Simulation summary

According to PBEsol, PtTi$_{4}$Hf$_{2}$Sb (space group #6) has a theoretical band gap of 0.00 eV.
According to r2SCAN, marcasite-type RhN$_{2}$ (+1.6% uniaxial strain along [010], other dimensions held) has a density of states within about 0.2 eV of the Fermi level of 0.522 states/eV per atom and a uniaxial stress, positive in tension of 9.522 GPa.
According to r2SCAN, VO (space group #216) (remark: not the ground state) has a density of states within about 0.4 eV of the Fermi level of 0.466 states/eV per atom, a spin polarisation near the Fermi level of 2.76 % and a largest spin moment on one atom of 1.818 μB.
According to r2SCAN+rVV10, Al$_{5}$RuCoTa (space group #25) has a volume of 14.1 Å³ per atom.
According to MS-PBEl, CrGeO3 (space group Pmma) (spins ferromagnetic) (remark: doubtful: it includes the strain energy of another functional's geometry) has a formation energy of -1.55 eV per atom.
According to PBEsol, La4Ti3O12 (space group R-3) (-2% biaxial strain in the (11-20) plane) has a mean electron effective mass of 1.29 electron masses.
At the r2SCAN level, HfZnCuLiS$_{4}$ (space group #16) (-1% uniaxial strain along [010]) shows a mean electron effective mass of 0.52 electron masses.
According to r2SCAN+rVV10, Ga$_{3}$PtMg$_{3}$Ge$_{2}$ (space group #189) has a density of states within about 0.2 eV of the Fermi level of 0.160 states/eV per atom.
According to GAM, Zr$_{3}$Ba$_{4}$O$_{10}$ (space group #139) (at 4 GPa) has a theoretical band gap of 3.31 eV.
According to HSE06+D3(BJ), Ti$_{4}$S$_{5}$Se$_{2}$Te (space group #156) (on the lattice of Mo4S5Se2Te) has a theoretical band gap of 0.00 eV.
At the PBE0-1/3 level, Li$_{3}$AsO$_{4}$ (space group #218) (-1.5% biaxial strain in the (001) plane) shows a theoretical smallest direct gap of 7.689 eV and a median energy of the optical transitions of 14.12 eV.
According to MACE-MPA-0 (machine-learned potential), AlIn$_{4}$P$_{3}$As$_{2}$ (space group #119) (on the lattice of In4AlP3Sb2) has a shear modulus (Hill average) of 26.34 GPa, a Young's modulus (Hill average) of 65.63 GPa, an elastic constant C11 of 83.35 GPa, an elastic constant C12 of 14.91 GPa, an elastic constant C13 of 30.82 GPa and an elastic constant C33 of 67.77 GPa.
At the PBEsol level, WPbF$_{6}$ (space group #87) (remark: without LO-TO splitting) shows a highest zone-center phonon frequency of 579 cm⁻¹.
At the PBEsol level, In$_{5}$NiMn$_{4}$ (space group #123) shows a volume of 16.1 Å³ per atom.
According to PBEsol, InNaAsH (space group #186) has a formation energy of -0.24 eV per atom.
According to HSE06, Pb4CdS3Se2 (space group R3m) has a theoretical smallest direct gap of 0.986 eV.
According to MACE-MPA-0+D3(BJ) (machine-learned potential), AsCl3 (space group R-3) has a volume of 33.1 Å³ per atom.
At the PBEsol level, GaAl6Sb4As3 (space group R3m) (+3% biaxial strain in the (0001) plane) shows a volume of 27.6 Å³ per atom.
According to r2SCAN, CrW$_{3}$B$_{4}$ (space group #44) (-0.75% uniaxial strain along [100]) has a volume of 9.9 Å³ per atom.
At the LAK level, Al$_{4}$NP$_{2}$Sb (space group #38) (+3% shear strain between [010] and [001]) shows a density of states within about 0.2 eV of the Fermi level of 0.112 states/eV per atom.
At the r2SCAN level, Au12Bi3Sb (space group Fmm2) (on the lattice of Au12Sn3Sb) shows a density of states within about 0.4 eV of the Fermi level of 0.327 states/eV per atom.
At the evGW@r2SCAN level, ordered Mg$_{0.5}$Zn$_{0.5}$Se (space group #160) shows a theoretical band gap of 3.49 eV.
At the LDA level, MoCo4Cu (space group I422) (remark: doubtful: it includes the strain energy of another functional's geometry) shows a formation energy of 0.54 eV per atom.
According to HSE06, CrTlF$_{6}$ (space group #148) has a bulk modulus of 22 GPa.